Simulation summary

bare TiN(100), reaction Ru(chd)(CO)3 → C9H7O3Ru* + H* (by C-H scission, on the surface's metal atoms; Ru(chd)(CO)3 = tricarbonyl(1,3-cyclohexadiene)ruthenium) at a full inhibitor layer of butanal (bound by butanal → C4H7O* + ½ H2; 5.6 per nm²), less one molecule per cell,, 1.78 nm² cell, gas at 10 Pa by transition-state theory on r²SCAN+rVV10 (remark: not checked against measurements; its electronic state is in doubt; with estimated vibrations) => Arrhenius activation energy of the reaction from the adsorbed state (250 °C) 2.05 eV, log10 of the prefactor of the reaction from the adsorbed state in s⁻¹ (250 °C) 12.3, log10 of the rate constant of the reaction from the adsorbed state in s⁻¹ (250 °C) -7.5, log10 of the reaction probability per collision (250 °C) -20.5